Relaxed structures from a DFT study of interstitial Au in Al7BN8 (Cm)

They can include metastable forms and reference structures, such as a clean host or a free molecule. Learned potentials proposed many of the starting structures, and made any amorphous part.

A periodic cell (Al42AuB6N48, charge -4, atomic moments summing to 0.4 μB), relaxed in r2SCAN with forces of up to 0.30 eV/Å left:
97
Lattice="9.7657 0 0.0055 4.8829 -9.1373 0.0027 -0.0177 0 -10.5579" pbc="T T T"
Al 4.975 -6.096 -10.546
N 12.854 -6.139 -10.466
Al 4.844 -3.072 -10.547
N 7.973 -3.089 -10.5
Al 9.849 -3.087 -10.47
Al 9.696 -6.133 -10.445
Al 12.234 -7.779 -9.825
N 5.52 -7.647 -9.761
Al 7.375 -7.629 -9.752
N 10.348 -7.711 -9.686
Al 2.442 -1.493 -9.686
N 5.472 -4.566 -9.627
Al 7.375 -4.616 -9.582
N 10.385 -4.61 -9.556
N 5.469 -1.58 -9.636
Al 7.353 -1.579 -9.63
N 10.316 -1.5 -9.635
Al 2.491 -4.621 -9.523
N 13.084 -8.332 -8.264
Al 5.099 -7.758 -7.954
N 7.656 -7.985 -7.912
Al 9.505 -7.647 -7.915
Al 4.878 -1.556 -7.864
Al 9.724 -1.55 -7.861
N 2.984 -1.436 -7.869
Al 9.696 -4.689 -7.794
Al 5.066 -4.584 -7.816
N 7.837 -1.819 -7.779
N 3.196 -4.44 -7.673
N 7.786 -4.382 -7.707
Au 11.889 -6.934 -7.463
Al 7.531 -6.21 -7.079
B 2.378 -0.097 -7.077
N 5.543 -6.186 -7.028
B 7.296 -3.077 -6.981
N 5.673 -3.041 -6.967
N 10.334 -3.013 -6.994
Al 7.319 -0.24 -6.996
N 0.769 -0.114 -7.003
N 5.46 -0.057 -7.008
Al 2.407 -2.903 -6.916
N 10.921 -5.404 -6.555
B 12.365 -5.25 -6.448
N 2.925 -0.018 -5.598
N 7.858 -3.03 -5.355
Al 9.679 -9.107 -5.253
N 12.869 -9.119 -5.271
Al 0.119 -0.016 -5.264
Al 5.026 -6.08 -5.247
N 7.923 -6.119 -5.21
Al 9.799 -6.066 -5.236
N 3.074 -2.956 -5.17
Al 4.959 -3.024 -5.236
Al 9.751 -3.029 -5.245
N 3.158 -5.879 -5.136
N 5.499 -7.62 -4.354
N 10.404 -7.586 -4.371
Al 12.277 -7.582 -4.361
N 5.49 -1.492 -4.37
Al 7.356 -1.491 -4.352
Al 7.418 -7.729 -4.299
Al 7.381 -4.58 -4.344
N 5.518 -4.54 -4.331
N 10.378 -1.537 -4.329
N 10.302 -4.506 -4.222
Al 2.424 -4.402 -4.186
Al 2.538 -1.367 -4.245
Al 9.735 -7.663 -2.6
Al 4.967 -7.624 -2.583
Al 4.922 -4.531 -2.569
Al 9.86 -1.55 -2.561
Al 4.82 -1.474 -2.618
N 12.807 -7.743 -2.52
N 7.843 -7.278 -2.453
N 7.87 -4.626 -2.502
Al 9.763 -4.612 -2.476
N 7.925 -1.426 -2.547
N 3.009 -4.484 -2.407
N 2.949 -1.884 -2.378
Al 2.564 -0.005 -1.92
B 7.343 -0.075 -1.765
N 0.679 -0.013 -1.759
N 5.724 -0.029 -1.756
N 5.634 -6.05 -1.745
N 10.38 -6.146 -1.654
Al 12.221 -6.132 -1.659
B 7.317 -6.016 -1.731
N 5.5 -3.002 -1.714
Al 7.343 -3.021 -1.681
B 2.433 -3.131 -1.62
N 10.534 -3.097 -1.648
N 7.877 -0.115 -0.28
N 7.832 -6.045 -0.2
N 3.113 -0.033 -0.088
N 2.967 -3.105 -0.028
Al 4.97 -0.071 -0.033
Al 9.773 -0.018 -0.049

A periodic cell (Al42AuB6N48, charge +3), relaxed in r2SCAN with forces of up to 0.21 eV/Å left:
97
Lattice="9.7657 0 0.0055 4.8829 -9.1373 0.0027 -0.0177 0 -10.5579" pbc="T T T"
N 8.03 -3.027 -10.55
N 3.152 -0.022 -10.554
N 12.875 -6.094 -10.534
Al 9.902 -3.027 -10.542
Al 5.02 -0.019 -10.545
Al 7.362 -7.652 -9.784
Al 7.358 -4.54 -9.791
N 5.507 -7.648 -9.729
Al 12.251 -7.605 -9.704
Al 2.478 -4.587 -9.711
N 5.495 -4.538 -9.72
N 10.361 -7.595 -9.609
N 10.353 -4.589 -9.609
N 5.487 -1.555 -9.615
Al 7.364 -1.567 -9.638
Al 2.483 -1.481 -9.64
N 10.369 -1.49 -9.613
Al 5.405 -7.775 -7.913
N 7.66 -7.793 -7.865
Al 9.6 -7.714 -7.931
N 13.09 -7.51 -7.944
N 3.296 -4.701 -7.936
Al 9.586 -4.466 -7.932
Al 5.459 -4.421 -7.901
N 7.645 -4.41 -7.872
Al 9.828 -1.578 -7.85
Al 4.946 -1.466 -7.853
N 7.917 -1.628 -7.78
N 3.039 -1.421 -7.783
B 3.829 -6.105 -7.592
N 10.433 -9.055 -7.025
Al 12.3 -9.092 -6.999
N 5.254 -6.094 -7.04
Al 7.644 -6.103 -7.006
N 9.72 -6.089 -7.046
Al 2.528 -3.084 -6.999
N 10.424 -3.125 -7.025
N 5.712 -2.904 -6.933
B 7.292 -2.884 -6.923
N 0.832 -0.139 -6.941
B 2.413 -0.148 -6.939
Au 11.686 -6.045 -6.517
N 7.876 -3.022 -5.414
N 2.995 -0.022 -5.416
Al 9.774 -9.128 -5.287
N 12.863 -9.105 -5.255
N 3.095 -3.077 -5.256
Al 9.773 -3.051 -5.284
N 7.77 -6.092 -5.192
Al 4.962 -3.008 -5.219
Al 0.081 -0.036 -5.226
Al 4.988 -6.09 -5.144
Al 9.605 -6.09 -5.079
N 12.91 -6.085 -4.884
Al 2.484 -1.562 -4.363
N 5.489 -1.468 -4.353
Al 7.366 -1.478 -4.363
N 5.485 -7.655 -4.33
Al 7.325 -7.659 -4.328
N 10.344 -7.614 -4.348
N 10.338 -4.564 -4.341
N 5.488 -4.525 -4.329
Al 7.326 -4.524 -4.329
N 10.373 -1.573 -4.35
Al 12.247 -7.707 -4.217
Al 2.478 -4.471 -4.211
Al 4.953 -1.52 -2.577
Al 9.838 -1.524 -2.575
Al 4.955 -7.65 -2.55
Al 9.825 -7.612 -2.535
N 7.917 -7.499 -2.522
N 7.915 -4.685 -2.521
Al 9.821 -4.57 -2.532
Al 4.957 -4.532 -2.549
N 3.042 -1.658 -2.532
N 7.924 -1.388 -2.531
N 12.807 -7.778 -2.434
N 3.042 -4.401 -2.43
N 5.704 -6.09 -1.764
B 7.341 -6.092 -1.758
N 10.596 -9.135 -1.73
N 10.43 -6.091 -1.711
Al 12.267 -6.091 -1.695
B 2.46 -3.038 -1.699
N 5.551 -3.02 -1.709
Al 7.386 -3.015 -1.71
N 10.594 -3.045 -1.729
N 0.669 -0.024 -1.716
Al 2.504 -0.031 -1.712
B 7.338 -0.016 -1.699
N 7.888 -6.094 -0.168
N 2.97 -3.025 -0.109
N 7.855 -0.027 -0.114
Al 4.998 -6.095 -0.019
Al 9.786 -6.094 0.005
Al 4.864 -3.018 -0.013
Al 9.751 -0.029 -0.015

A periodic cell (Al42AuB6N48, charge -1), relaxed in r2SCAN with forces of up to 0.35 eV/Å left:
97
Lattice="9.7657 0 0.0055 4.8829 -9.1373 0.0027 -0.0177 0 -10.5579" pbc="T T T"
Al 4.909 -6.058 -10.454
Al 9.719 -6.096 -10.523
N 12.817 -6.115 -10.47
N 7.802 -5.947 -10.519
Al 9.822 -3.074 -10.502
Al 4.825 -3.043 -10.531
N 7.949 -3.014 -10.478
Al -0.006 -0.014 -10.547
Al 4.993 -0.022 -10.528
Al 7.339 -7.636 -9.69
Al 2.46 -1.551 -9.666
N 5.464 -7.632 -9.647
N 10.333 -7.609 -9.617
Al 12.215 -7.612 -9.602
N 10.329 -4.607 -9.591
Al 12.202 -4.626 -9.577
N 5.436 -4.52 -9.568
N 5.467 -1.55 -9.599
Al 7.341 -1.533 -9.591
N 10.349 -1.524 -9.632
Al 7.311 -4.456 -9.521
N 7.887 -7.737 -7.875
Al 4.925 -7.622 -7.86
Al 9.795 -1.561 -7.855
N 3.006 -1.46 -7.876
Al 9.799 -7.659 -7.831
N 12.774 -7.508 -7.768
N 2.999 -4.718 -7.752
Al 4.908 -4.584 -7.803
Al 9.811 -4.569 -7.813
N 7.887 -1.663 -7.76
Al 4.923 -1.521 -7.824
N 7.897 -4.421 -7.723
B 2.419 -0.074 -7.123
N 0.767 -0.027 -7.074
N 5.53 -6.112 -6.986
Al 7.371 -6.112 -6.993
N 10.565 -6.106 -7.001
B 12.208 -6.1 -6.969
N 5.681 -3.062 -6.977
N 10.405 -3.053 -6.965
B 7.322 -3.064 -6.938
Al 2.48 -3.045 -6.948
N 5.503 -0.018 -6.944
Al 7.341 -0.018 -6.937
N 2.918 -0.096 -5.703
N 12.771 -6.084 -5.391
N 7.865 -3.073 -5.357
Al 4.893 -6.106 -5.26
Al 0.138 -0.06 -5.28
N 8.012 -6.154 -5.245
Al 9.904 -6.124 -5.242
Al 5.003 -3.069 -5.226
Al 9.764 -3.057 -5.239
N 3.125 -3.047 -5.22
Al 4.79 -0.029 -5.173
N 8.044 -0.045 -5.243
Al 7.382 -7.81 -4.602
Al 12.361 -7.655 -4.384
N 5.498 -7.636 -4.37
N 10.524 -7.641 -4.428
N 5.48 -4.621 -4.314
Al 7.36 -4.628 -4.321
N 10.342 -4.574 -4.324
Al 2.469 -4.55 -4.342
N 5.525 -1.554 -4.346
N 10.413 -1.565 -4.33
Al 2.567 -1.489 -4.291
Al 7.376 -1.514 -4.33
N 8.463 -9.031 -3.351
Al 10.111 -7.81 -2.667
Al 4.86 -4.485 -2.551
Al 9.849 -1.57 -2.563
Al 4.813 -1.47 -2.613
N 12.834 -7.758 -2.493
Al 5.014 -7.614 -2.546
N 2.969 -4.565 -2.499
Al 9.791 -4.622 -2.539
N 7.867 -4.496 -2.454
N 7.956 -1.369 -2.486
Au 7.832 -7.211 -2.353
N 2.935 -2.027 -2.419
Al 2.512 -0.362 -1.76
N 10.389 -6.181 -1.708
Al 12.255 -6.158 -1.659
B 2.397 -3.222 -1.684
N 10.521 -3.136 -1.678
N 5.482 -2.982 -1.695
N 5.819 -0.083 -1.67
B 7.394 -0.057 -1.673
N 0.683 -0.045 -1.711
N 5.564 -5.936 -1.625
Al 7.316 -2.915 -1.65
B 7.154 -5.64 -1.461
N 2.95 -3.132 -0.06
N 7.896 -0.007 -0.066
N 3.127 -0.042 -0.023

A periodic cell (Al42AuB6N48, charge -3), relaxed in r2SCAN with forces of up to 0.12 eV/Å left:
97
Lattice="9.7657 0 0.0055 4.8829 -9.1373 0.0027 -0.0177 0 -10.5579" pbc="T T T"
Al 4.852 -3.037 -10.552
N 12.766 -6.092 -10.51
N 7.948 -3.029 -10.507
Al 9.825 -3.034 -10.547
Al 4.967 -0.015 -10.53
N 7.744 -5.989 -10.372
Al 4.816 -6.048 -10.33
Al 12.201 -7.61 -9.65
Al 2.47 -1.511 -9.689
N 10.357 -1.493 -9.653
Al 7.321 -7.675 -9.595
N 5.449 -7.627 -9.594
N 10.319 -7.596 -9.645
N 10.309 -4.579 -9.646
Al 12.188 -4.573 -9.65
N 5.474 -1.537 -9.604
Al 7.351 -1.528 -9.611
N 5.428 -4.496 -9.533
Al 7.293 -4.421 -9.49
Al 9.827 -4.543 -7.851
Al 9.814 -1.535 -7.873
N 3.025 -1.436 -7.885
N 7.909 -7.75 -7.827
Al 4.926 -7.605 -7.81
Al 9.82 -7.64 -7.844
N 12.782 -7.5 -7.84
N 3.01 -4.672 -7.849
Al 4.916 -4.564 -7.764
N 7.907 -1.628 -7.786
Al 4.944 -1.499 -7.823
N 7.918 -4.394 -7.729
N 10.572 -6.081 -7.077
B 12.238 -6.07 -7.069
B 2.459 -0.088 -7.095
N 0.798 -0.025 -7.065
Al 7.387 -6.093 -6.982
Al 2.511 -3.048 -6.963
N 5.705 -3.024 -6.979
B 7.368 -3.005 -6.954
N 10.436 -3.032 -7
N 10.414 -9.131 -6.946
Al 12.254 -9.108 -6.928
N 5.548 -6.093 -6.945
N 2.969 -0.127 -5.678
N 12.791 -6.054 -5.632
N 7.914 -2.999 -5.447
N 8.098 -6.134 -5.276
Al 10.008 -6.096 -5.28
Al 9.82 -3.056 -5.254
Al 0.182 -0.045 -5.275
N 12.978 -9.114 -5.233
N 3.187 -3.065 -5.237
Al 5.059 -3.037 -5.218
Al 9.733 -9.109 -5.14
Al 4.868 -6.094 -5.149
Al 7.443 -7.793 -4.626
N 10.646 -7.594 -4.466
N 5.602 -7.66 -4.386
Al 7.454 -4.555 -4.405
N 10.503 -4.557 -4.405
Al 12.492 -7.488 -4.349
Al 2.625 -4.65 -4.329
N 5.586 -4.569 -4.334
N 10.435 -1.562 -4.335
Al 2.578 -1.531 -4.325
N 5.565 -1.512 -4.332
Al 7.433 -1.464 -4.324
N 8.586 -8.765 -3.381
N 8.153 -4.223 -2.772
Al 10.286 -7.806 -2.689
Al 4.873 -7.506 -2.625
Al 4.858 -4.586 -2.586
Al 9.943 -4.514 -2.632
Al 4.887 -1.506 -2.583
Al 9.866 -1.498 -2.559
N 7.966 -1.353 -2.463
N 12.725 -7.908 -2.377
Au 7.973 -6.917 -2.411
N 2.967 -4.348 -2.41
N 2.994 -1.827 -2.435
N 5.568 -9.065 -1.75
N 10.426 -6.124 -1.75
Al 12.342 -6.103 -1.803
Al 2.556 -0.108 -1.835
B 2.452 -3.059 -1.688
N 5.526 -3.053 -1.715
Al 7.377 -2.975 -1.733
N 10.591 -3.021 -1.684
N 5.793 -0.123 -1.636
B 7.391 -0.086 -1.644
N 5.522 -5.961 -1.448
B 6.943 -6.003 -1.088
N 2.982 -3.054 -0.069
Al 4.903 -9.112 -0.019
N 7.991 -9.127 -0.018
Al 9.74 -6.086 -0.017
N 7.904 -0.021 -0.043

A periodic cell (Al42AuB6N48, charge -2, atomic moments summing to 0.6 μB), relaxed in r2SCAN with forces of up to 0.14 eV/Å left:
97
Lattice="9.7657 0 0.0055 4.8829 -9.1373 0.0027 -0.0177 0 -10.5579" pbc="T T T"
Al 9.875 -9.133 -10.533
Al 9.706 -6.083 -10.538
Al 9.884 -3.053 -10.53
Al 4.872 -3.042 -10.541
N 8.017 -3.01 -10.522
Al 4.834 -6.085 -10.356
N 7.773 -6.057 -10.393
N 12.768 -6.098 -10.446
Al 2.494 -1.523 -9.682
N 5.453 -7.653 -9.594
Al 7.329 -7.687 -9.615
N 10.331 -7.594 -9.619
Al 12.205 -7.604 -9.584
Al 2.443 -4.588 -9.593
N 10.342 -4.589 -9.611
N 5.433 -4.519 -9.561
Al 7.319 -4.454 -9.584
N 5.494 -1.534 -9.629
Al 7.376 -1.518 -9.65
N 10.387 -1.506 -9.635
Al 9.824 -1.558 -7.857
Al 4.946 -1.522 -7.851
N 3.031 -1.447 -7.87
N 7.911 -7.786 -7.822
Al 9.823 -7.658 -7.835
Al 4.943 -7.637 -7.816
N 12.797 -7.508 -7.758
N 3.024 -4.713 -7.766
Al 4.929 -4.572 -7.797
Al 9.826 -4.553 -7.83
N 7.913 -4.417 -7.797
N 7.914 -1.635 -7.835
B 2.468 -0.081 -7.064
N 5.562 -6.105 -6.989
Al 7.401 -6.098 -7.036
N 10.601 -6.108 -7.034
B 12.244 -6.111 -6.987
Al 2.496 -3.051 -6.956
N 5.689 -3.043 -7.01
B 7.354 -3.038 -7.014
N 10.422 -3.048 -6.96
N 0.807 -0.037 -7.031
N 5.539 -0.025 -6.97
Al 7.378 -0.039 -6.941
N 7.845 -3.041 -5.556
N 2.978 -0.116 -5.614
N 12.839 -6.112 -5.413
Al 4.951 -6.108 -5.254
N 8.074 -6.136 -5.321
Al 9.969 -6.122 -5.275
N 3.194 -3.057 -5.251
Al 0.151 -0.064 -5.253
Al 5.068 -3.054 -5.232
Al 9.732 -3.089 -5.203
N 8.064 -0.072 -5.234
Al 4.874 -0.021 -5.209
Al 7.408 -7.766 -4.584
Al 12.386 -7.668 -4.38
N 5.526 -7.635 -4.355
N 10.555 -7.643 -4.447
Al 2.577 -4.57 -4.381
Al 7.446 -4.563 -4.421
N 10.511 -4.6 -4.423
N 5.548 -4.617 -4.303
Al 2.551 -1.559 -4.331
Al 7.453 -1.593 -4.277
N 10.423 -1.576 -4.328
N 5.551 -1.526 -4.324
N 8.407 -8.613 -3.185
N 8.344 -3.671 -3.1
Al 10.066 -7.751 -2.68
Al 9.92 -4.492 -2.661
Al 9.8 -1.591 -2.566
Al 4.931 -1.484 -2.574
N 12.834 -7.685 -2.503
Al 4.991 -7.612 -2.532
Au 7.862 -6.612 -2.493
N 3.036 -4.498 -2.512
Al 4.932 -4.521 -2.526
N 3.044 -1.878 -2.466
N 7.93 -1.228 -2.408
Al 2.542 -0.21 -1.791
N 10.394 -6.097 -1.725
Al 12.269 -6.092 -1.667
B 2.48 -3.108 -1.709
N 10.66 -3.068 -1.68
N 5.55 -3.003 -1.701
Al 7.402 -2.967 -1.717
N 0.706 -0.019 -1.725
N 5.801 -0.017 -1.667
B 7.389 0.001 -1.666
N 5.43 -6.025 -1.51
B 6.901 -5.605 -1.121
N 12.787 -9.099 -0.06
N 3.008 -3.091 -0.078
Al 0.025 -0.005 -0.001
N 3.132 -0.005 -0.033

A periodic cell (Al42AuB6N48, charge +2, atomic moments summing to 0.8 μB), relaxed in r2SCAN with forces of up to 0.24 eV/Å left:
97
Lattice="9.7657 0 0.0055 4.8829 -9.1373 0.0027 -0.0177 0 -10.5579" pbc="T T T"
N 3.156 -0.024 -10.553
N 12.88 -6.094 -10.541
N 8.035 -3.026 -10.549
Al 9.905 -3.027 -10.539
Al 5.024 -0.019 -10.543
Al 7.369 -7.65 -9.78
Al 7.365 -4.54 -9.785
N 5.525 -7.647 -9.739
Al 12.262 -7.607 -9.706
Al 2.488 -4.585 -9.712
N 5.514 -4.538 -9.731
N 10.369 -7.596 -9.611
N 10.362 -4.588 -9.61
N 5.491 -1.556 -9.613
Al 7.369 -1.567 -9.636
Al 2.487 -1.481 -9.638
N 10.373 -1.489 -9.61
N 13.107 -7.526 -7.968
N 3.325 -4.682 -7.964
Al 5.381 -7.77 -7.924
N 7.668 -7.796 -7.863
Al 9.611 -7.704 -7.928
Al 9.599 -4.478 -7.928
Al 5.427 -4.427 -7.91
N 7.653 -4.407 -7.869
N 7.917 -1.625 -7.778
Al 9.829 -1.578 -7.847
Al 4.947 -1.466 -7.849
N 3.039 -1.424 -7.782
B 3.814 -6.104 -7.596
N 10.432 -9.056 -7.022
Al 12.303 -9.076 -7.003
N 5.243 -6.097 -7.036
Al 7.669 -6.102 -6.99
N 9.701 -6.09 -7.042
Al 2.532 -3.101 -7.004
N 10.425 -3.124 -7.022
N 5.711 -2.91 -6.937
B 7.291 -2.89 -6.926
N 0.831 -0.133 -6.946
B 2.413 -0.142 -6.942
Au 11.696 -6.051 -6.536
N 7.873 -3.021 -5.414
N 2.992 -0.022 -5.416
Al 9.77 -9.122 -5.282
N 12.859 -9.101 -5.254
N 3.091 -3.08 -5.256
Al 9.769 -3.055 -5.279
N 7.778 -6.091 -5.173
Al 4.961 -3.013 -5.22
Al 0.08 -0.03 -5.228
Al 4.966 -6.091 -5.138
Al 9.627 -6.089 -5.098
N 12.901 -6.085 -4.854
Al 2.481 -1.563 -4.369
N 10.37 -1.57 -4.353
N 5.485 -1.47 -4.355
Al 7.364 -1.478 -4.367
N 5.487 -7.655 -4.329
Al 7.326 -7.651 -4.324
N 10.328 -7.621 -4.33
N 10.32 -4.555 -4.324
N 5.489 -4.525 -4.329
Al 7.327 -4.531 -4.324
Al 12.231 -7.695 -4.219
Al 2.46 -4.482 -4.217
Al 4.947 -7.653 -2.554
Al 4.948 -4.529 -2.554
Al 4.952 -1.518 -2.579
Al 9.836 -1.527 -2.577
Al 9.818 -7.612 -2.533
N 7.913 -7.5 -2.511
N 7.909 -4.684 -2.509
Al 9.813 -4.569 -2.53
N 3.039 -1.654 -2.536
N 7.923 -1.394 -2.534
N 12.798 -7.787 -2.433
N 3.033 -4.394 -2.434
N 5.7 -6.09 -1.767
B 7.336 -6.093 -1.753
N 10.43 -6.09 -1.709
Al 12.266 -6.092 -1.703
B 2.459 -3.038 -1.701
N 5.547 -3.017 -1.711
Al 7.382 -3.017 -1.709
N 10.593 -3.043 -1.724
N 0.666 -0.027 -1.717
Al 2.501 -0.029 -1.711
N 5.712 0 -1.728
B 7.342 -0.014 -1.701
N 7.897 -6.094 -0.163
N 2.975 -3.021 -0.111
N 7.86 -0.031 -0.114
Al 5.005 -6.094 -0.02
Al 9.79 -6.093 0.006
Al 4.87 -3.021 -0.012
Al 9.756 -0.025 -0.014

A periodic cell (Al42AuB6N48, charge -5), relaxed in r2SCAN with forces of up to 0.32 eV/Å left:
97
Lattice="9.7657 0 0.0055 4.8829 -9.1373 0.0027 -0.0177 0 -10.5579" pbc="T T T"
Al 9.747 -6.085 -10.549
N 12.774 -6.1 -10.495
N 8.035 -2.973 -10.476
Al 9.872 -3.025 -10.517
Al 4.981 -0.011 -10.537
Al 4.845 -6.073 -10.391
N 7.863 -6.088 -10.338
Al 7.308 -4.473 -9.677
Al 2.489 -1.508 -9.656
Al 7.337 -7.679 -9.615
N 5.461 -7.638 -9.595
N 10.346 -7.613 -9.632
Al 12.218 -7.616 -9.642
Al 2.456 -4.577 -9.649
N 10.359 -4.573 -9.629
N 5.419 -4.517 -9.554
N 5.482 -1.54 -9.612
Al 7.368 -1.521 -9.625
N 10.389 -1.482 -9.615
Al 9.816 -7.655 -7.853
Al 9.804 -4.546 -7.859
N 7.904 -7.801 -7.815
Al 4.939 -7.62 -7.812
N 12.794 -7.527 -7.838
N 3.021 -4.69 -7.841
Al 4.929 -4.58 -7.79
N 7.892 -4.403 -7.817
N 7.907 -1.618 -7.802
Al 9.817 -1.554 -7.843
Al 4.944 -1.516 -7.833
N 3.028 -1.449 -7.841
N 10.57 -6.101 -7.094
B 12.25 -6.104 -7.084
Al 7.392 -6.091 -7.032
N 10.415 -3.055 -6.957
N 5.684 -3.035 -7.006
B 7.358 -3.024 -7.014
B 2.47 -0.084 -7.046
N 0.8 -0.036 -7.028
N 5.534 -0.009 -6.956
Al 12.263 -9.134 -6.911
N 5.553 -6.104 -6.95
Al 2.494 -3.087 -6.939
N 12.79 -6.111 -5.663
N 7.857 -3.023 -5.552
N 2.978 -0.12 -5.601
N 8.11 -6.13 -5.335
Al 10.018 -6.114 -5.297
Al 9.754 -9.126 -5.165
Al 4.856 -6.111 -5.152
N 3.201 -3.101 -5.231
Al 9.737 -3.112 -5.169
Al 5.072 -3.048 -5.226
Al 0.158 -0.061 -5.243
N 8.069 -0.017 -5.203
Al 7.447 -7.742 -4.55
N 5.583 -7.666 -4.374
N 10.6 -7.617 -4.444
Al 7.468 -4.566 -4.439
N 10.575 -4.61 -4.434
Al 12.463 -7.51 -4.308
Al 2.667 -4.726 -4.319
N 5.596 -4.58 -4.326
Al 2.541 -1.594 -4.321
Al 7.439 -1.553 -4.256
N 10.413 -1.586 -4.323
N 5.544 -1.512 -4.33
N 8.481 -8.632 -3.215
N 8.405 -3.767 -3.113
Al 10.119 -7.747 -2.671
Al 10.012 -4.489 -2.663
Al 4.893 -7.549 -2.588
Al 4.84 -4.561 -2.571
Al 4.901 -1.481 -2.572
N 3.004 -1.821 -2.455
Al 9.76 -1.584 -2.549
N 12.755 -7.899 -2.377
Au 7.842 -6.701 -2.356
N 2.957 -4.336 -2.397
N 7.893 -1.344 -2.387
Al 12.353 -6.108 -1.801
Al 2.525 -0.146 -1.814
N 5.558 -9.121 -1.742
N 10.439 -6.096 -1.735
Al 7.353 -3.244 -1.671
B 2.461 -3.05 -1.688
N 5.483 -3.009 -1.729
N 10.633 -3.019 -1.653
B 7.381 -0.076 -1.662
N 5.772 -0.058 -1.648
N 5.404 -6.011 -1.538
B 6.913 -5.42 -1.175
Al 4.901 -9.127 -0.01
N 2.999 -3.041 -0.046
Al 4.878 -3.046 -0.002
N 3.12 -0.007 -0.026
N 7.905 -0.005 -0.03

A periodic cell (Al42AuB6N48, charge -4, atomic moments summing to 0.5 μB), relaxed in r2SCAN with forces of up to 0.14 eV/Å left:
97
Lattice="9.7657 0 0.0055 4.8829 -9.1373 0.0027 -0.0177 0 -10.5579" pbc="T T T"
N 12.755 -6.099 -10.494
N 7.986 -3.02 -10.505
Al 9.85 -3.034 -10.534
Al 4.97 -0.015 -10.536
Al 4.815 -6.077 -10.351
N 7.788 -6.05 -10.343
Al 2.434 -4.576 -9.652
Al 2.48 -1.508 -9.673
Al 7.322 -7.678 -9.603
N 5.449 -7.643 -9.586
N 10.324 -7.607 -9.639
Al 12.201 -7.618 -9.644
N 10.33 -4.578 -9.637
Al 7.305 -4.459 -9.563
N 5.479 -1.544 -9.614
Al 7.36 -1.531 -9.625
N 10.371 -1.492 -9.634
N 5.427 -4.518 -9.545
Al 9.818 -4.548 -7.853
Al 9.817 -1.548 -7.856
N 3.025 -1.444 -7.86
N 7.903 -7.789 -7.814
Al 9.815 -7.655 -7.849
Al 4.93 -7.619 -7.805
N 12.786 -7.521 -7.84
N 3.014 -4.685 -7.848
Al 4.921 -4.576 -7.777
N 7.908 -4.4 -7.77
N 7.907 -1.628 -7.804
Al 4.942 -1.514 -7.831
N 10.57 -6.099 -7.089
B 12.245 -6.098 -7.08
B 2.467 -0.086 -7.06
Al 7.389 -6.098 -7.009
Al 2.505 -3.074 -6.951
N 5.695 -3.033 -6.996
B 7.365 -3.014 -6.987
N 10.427 -3.047 -6.977
N 0.8 -0.036 -7.038
N 5.531 -0.009 -6.953
Al 12.257 -9.127 -6.922
N 5.55 -6.102 -6.948
N 12.795 -6.096 -5.656
N 2.976 -0.127 -5.619
N 7.881 -3.006 -5.514
N 8.108 -6.132 -5.313
Al 10.018 -6.11 -5.29
Al 0.168 -0.057 -5.254
Al 9.747 -9.119 -5.153
Al 4.862 -6.107 -5.151
N 3.2 -3.094 -5.236
Al 9.776 -3.095 -5.21
Al 5.07 -3.045 -5.223
N 8.081 0.001 -5.22
Al 7.44 -7.761 -4.577
N 10.622 -7.611 -4.454
N 5.585 -7.666 -4.374
Al 7.464 -4.557 -4.439
N 10.56 -4.592 -4.432
Al 12.476 -7.501 -4.323
Al 2.659 -4.706 -4.327
N 5.597 -4.578 -4.329
Al 2.554 -1.586 -4.327
N 10.421 -1.583 -4.327
N 5.552 -1.513 -4.326
Al 7.438 -1.506 -4.296
N 8.519 -8.638 -3.264
N 8.335 -3.91 -3.007
Al 10.172 -7.773 -2.682
Al 10.009 -4.49 -2.658
Al 4.891 -7.533 -2.592
Al 4.843 -4.591 -2.579
Al 4.91 -1.509 -2.57
Al 9.815 -1.541 -2.553
N 12.746 -7.894 -2.376
Au 7.89 -6.725 -2.399
N 2.961 -4.336 -2.4
N 3.016 -1.812 -2.45
N 7.926 -1.334 -2.419
Al 12.343 -6.104 -1.796
Al 2.548 -0.108 -1.829
N 5.571 -9.098 -1.746
N 10.428 -6.106 -1.741
N 5.523 -3.054 -1.722
Al 7.386 -3.056 -1.726
B 2.464 -3.046 -1.684
N 10.628 -3.011 -1.663
B 7.386 -0.069 -1.655
N 5.78 -0.087 -1.645
N 5.422 -6.011 -1.485
B 6.897 -5.655 -1.105
N 2.999 -3.046 -0.057
Al 4.902 -9.122 -0.015
N 7.994 -9.131 -0.024
Al 9.737 -6.087 -0.005
Al 4.88 -3.053 0.004
N 7.902 -0.016 -0.04
